DFT results

compound	symmetry	functional	remark	result	experimental value
monoclinic AgIO₃	P2₁/c	r2SCAN	-	mass per unit volume 5.92 g/cm^3; atomisation energy per atom 2.84 eV per atom	AgIO3 (orthorhombic, Pca21): density 5.89 g/cm³
trigonal KAlGe₃O₈	P3̄m1	r²SCAN+rVV10	-	bulk modulus K 68 GPa	-
hexagonal HfCo₂Be₃	P6/mmm	PBE	-	max. atomic moment 0.31 Bohr magnetons; Js 0.00 T; absolute value of the spin polarization at EF 0.0 %; ferromagnetic stabilization energy relative to the lowest competing magnetic order -1 meV per magnetic atom	-
NaLiFeO3	Fdd2	r²SCAN+U	the magnetic order is undecided	max. atomic moment 3.96 Bohr magnetons; ferromagnetic stabilization energy relative to the lowest competing magnetic order -2.8 meV per magnetic atom	-
triclinic Li₁₄Si₃O₁₃	P1	a learned potential, on a structure that the potential relaxed and DFT didn't	-	volume of the MLFF-optimized structure without DFT optimization 9.16 Å³/atom; MLIP formation energy (MLIP-relaxed structure, no DFT relaxation) -2.558 eV per atom; energy relative to competing phases from a machine-learning potential, on a geometry optimized with the potential but not with DFT 66 meV per atom	-
rhombohedral Mg₂IrH₇	R3̄m	r2SCAN	-	mass per unit volume 4.07 g/cm^3; atomisation energy per atom 3.07 eV per atom	-
orthorhombic Ca₃MnFe₂O₈	Pmn2₁	HSE06	-	computed bandgap 3.0 eV	-
hexagonal SrZn₂	P6/mmm	r2SCAN	-	shear modulus 16 GPa; tensile modulus 41 GPa	-
cubic K₂AlCrF₆	Fm3̄m	r²SCAN+U	-	mean atomic volume 14 Å³/atom	-
tetragonal KCo₂Sn₂	I4/mmm	r2SCAN	-	mean atomic volume 22 Å³/atom	-
trigonal Au₃In₂Sn₄	P3m1	r2SCAN	-	bulk modulus K 74 GPa	-
tetragonal LiBeAs	P4/nmm	r2SCAN	-	bulk modulus K 57 GPa	-